zinc-blende silicon carbide, Si-site vanadium, 3C polytype, charge -1, spin 1, about Td symmetry, nucleus: Si with 4 C at 1.85 to 1.90 Å, 3.09 Å from the atom with the most spin, mean of 12 alike / hybrid DFT (HSE06) (remark: the isotropic part lacks core polarization) / smallest-magnitude principal value of the ²⁹Si hyperfine tensor -14.2 MHz / ²⁹Si A-tensor principal component of second-largest magnitude -14.4 MHz / ²⁹Si HF tensor principal value A_ii (largest in magnitude) -16.8 MHz